[HSE] CsSm5Te8 (space group C2/m) (remark: 4f levels left out): calculated band gap Eg = 1.52 eV
[HSE] GeOF2 (space group Cc): net magnetic moment μ = 0.00 μB/atom
[Meep, on r2SCAN] Sc2ZrRu3 (space group P-3m1), gap: HSE06: reticle-induced offset in best focus between two pitches = 13.1 nm, dense L/S contrast of the mask = 90.9 %
[r²SCAN] ordered CuGa0.5Al0.5Se2 (space group I-4): mass per unit volume = 5.17 g cm⁻³, energy relative to the most stable decomposition products = 1 meV atom⁻¹, cohesive energy = 3.71 eV/atom
[r²SCAN] Co3Er4B16 (space group Pmm2): bulk modulus K = 200 GPa
[r2SCAN+rVV10] ordered In0.5Ga0.5S (100) (space group P2/m) (remark: perhaps lowered by a distortion): surface energy = 0.56 J/m²
[r²SCAN] V2O9Se2 (space group P2_1/c): net magnetic moment μ = 0.00 μB/atom
[r²SCAN] WC-type CrC (21-30), no spin: surface energy = 3.55 J/m²
[rev-vdW-DF2] Sn5Sb2 (space group R-3m): mass per unit volume = 7.03 g cm⁻³, energy relative to the most stable decomposition products = 60 meV atom⁻¹, density of states at the Fermi level = 0.51 per eV per atom
[r2SCAN+rVV10] InSi2P (space group Pnnm): net magnetic moment μ = 0.00 μB/atom
[HSE06+D3] Ga4ZnSe5 (space group P3m1): cell volume per atom = 23.3 Å3/atom
[r2SCAN+rVV10] In4Se (100) (space group I4/m) (remark: perhaps lowered by a distortion): surface energy = 0.35 J/m²